DFT results

When a substitutional silicon impurity at the nitrogen site (Si_N) (6-fold site) in ZnHfN₂ (No. 156) (site fraction 1/18) is calculated with DD-RSH-CAM (remark: doubtful), the computed widest gap in the density of states around EF is 1.128 eV.
When a CuGaAl(100) slab (No. 129) (10.2 Å slab) is calculated with LDA (remark: doubtful), the work function φ is 4.7 eV.
We ran r²SCAN on the (001) surface of RuPS (P21/c) (8.1 Å film) and found that its computed electronic band gap is 0.0 eV.
We ran GGA-PBEsol on the (100) surface of MnAu2Ag (I-4m2) (6.0 Å film) and found that its surface formation energy is 1.4 J m⁻².
We ran GGA-PBEsol on a thin (101)-oriented layer of Ti₃Ir₂Pt (approximately 11 Å in thickness, {301}-oriented in the parent tetragonal frame, cobalt in place of the outermost iridium) and found that its net spin moment is 0.0 Bohr magnetons per atom.
We ran r²SCAN on a neutral Ti vacancy in TiTaNi2Si2 (Amm2) (24-atom cell) and found that its average outward relaxation of the first-neighbor shell around the defect is -0.061 Å and its greatest distance moved by any host atom is 0.264 Å.
When a substitutional calcium impurity at the niobium site (Ca_Nb) in D022 NbAl₃ (No. 139) (site fraction 1/9) is calculated with SCAN+rVV10 (remark: doubtful: it includes the strain energy of another functional's geometry), the energy of substitution is 2.6 eV.
When a CaYRh₂(110) slab (No. 123) (4.8 Å slab) is calculated with r2SCAN+D3(BJ)-ATM, the surface formation energy is 1.3 J m⁻².